DFT results

PET-OMat-S (machine-learned potential) gives MgLa2S4 in Fd-3m (remark: without LO-TO splitting) a highest phonon wavenumber at q = 0 (without LO–TO splitting) of 292 cm-1.